Computed values

Pd₃PrS₄ (Pm3̄n, no. 223) / DFT-r2SCAN / formation energy -1.06 eV/atom